Calculated properties

Formula  Space group  Method  Result
CaRh₂Si₂  I4/mmm, tetragonal  r²SCAN+rVV10, for the best-conducting or the mean polarisation  energy of the lowest plasmon for the best-conducting or the mean polarisation 15.54 eV
Cs₃VSe₄  I4̄3m, cubic  HSE06  calculated band gap 2.33 eV
Ba₂ZnF₆  Fm3̄m, cubic  HSE06, of the electrons alone, at long wavelengths  birefringence 0.000; refractive index 1.550
Li₅Mg₂N₃  R3̄m, rhombohedral  r2SCAN  cohesive energy 3.16 eV/atom
PdAu₂  I4/mmm, tetragonal  r2SCAN  density 16.67 g/cm³; energy above competing phases 16 meV/atom; cohesive energy 3.74 eV/atom; states at Fermi level 0.37 per eV per atom
BaTiS₃  Cmc2₁, orthorhombic  r²SCAN+rVV10  formation energy -1.98 eV per atom
CsAuO₂  Cmcm, orthorhombic  HSE06  electronic permittivity 3.16; lowest optical vibration at Γ 41 cm⁻¹; highest vibration at Γ, with the longitudinal shift 681 cm⁻¹
CsSnF₃  Pm3̄m, cubic  HSE06  calculated least direct gap 2.32 eV